Calculated properties

1. BaCaSn2O6 in #38: TPSS theoretical energy band gap 1.14 eV
2. MoReSe4, sheet, on the lattice of MoReS4: LDA work function Φ 4.50 eV
3. Ti4Mo4C5 in Cm, +2% biaxial strain in the (010) plane, other dimensions held: PET-OMAD-S (machine-learned potential) E_strain 14.24 meV per atom, average in-plane stress (σxx + σyy)/2 (tensile > 0) 9.112 GPa
4. Ba2FeVO6 in #25, -2.4% uniaxial deformation along [100]: LDA mean density of states in a window of roughly ±0.2 eV centred on EF 0.245 states/eV per atom, degree of spin polarisation around EF -44.48 %, maximum local spin moment 3.154 Bohr magnetons
5. ordered HgS0.25Se0.75 in #156, biaxially strained by +1.2% in the (0001) plane: PET-OMAD-S (machine-learned potential) atomic volume 28.3 Å3/atom
6. RhPt in #166, biaxially strained by -4.5% in the (10-10) plane, cell otherwise fixed: LDA (VWN) theoretical energy band gap 0.00 eV
7. HgZnSSe in #160: rev-vdW-DF2 formation energy from the elements -0.45 eV/atom
8. MgZnSc4Se8 in #216, biaxially strained by -3% in the (001) plane, cell otherwise fixed: PBEsol (remark: doubtful: the gap is so narrow that the bands may be inverted) electron effective mass m* 0.25 m0
9. nickel(II) metavanadate, 2D sheet, in-plane εxx = εyy = +1.5%: PBEsol E_vac − E_CBM 5.33 eV
10. TaWMoP3 in P3m1: PET-OMAD-S (machine-learned potential) formation energy from the elements -0.75 eV/atom
11. Cd4SSe2Te in Pm, +1% biaxial strain in the (001) plane: LDA E_strain 1.335 meV per atom, average in-plane stress (σxx + σyy)/2 (tensile > 0) 0.748 GPa
12. HfTlAlBi2 in #115: PBE formation energy from the elements 0.12 eV/atom
13. iron monoantimonide in #63, biaxially strained by -2.4% in the (001) plane: PBEsol mean density of states in a window of roughly ±0.4 eV centred on EF 0.855 states/eV per atom, maximum local spin moment 1.304 Bohr magnetons, average in-plane stress (σxx + σyy)/2 (tensile > 0) -5.559 GPa
14. InCrO3 in #161: HSE06 theoretical energy band gap 3.42 eV
15. KGdCr2O6 in #123, biaxially strained by -3% in the (001) plane: PBE mean density of states in a window of roughly ±0.2 eV centred on EF 0.622 states/eV per atom, degree of spin polarisation around EF 99.80 %, maximum local spin moment 6.792 Bohr magnetons, E_strain 18.66 meV per atom, average in-plane stress (σxx + σyy)/2 (tensile > 0) -8.099 GPa
16. Nb4VN5 in I4/mmm: HSE06 maximum local spin moment 1.540 Bohr magnetons